Simulation summary

compound	case	functional	remark	d_min(F_ads···W_surf), nonbonded [angstrom]	maximum adsorption-induced S–F bond length change [angstrom]
SF6 on clean W(110)	molecular adsorbate, areal density 0.88 nm⁻²	r²SCAN+rVV10	at best metastable, as a reacted form is lower in r2SCAN+rVV10	3.25	0.009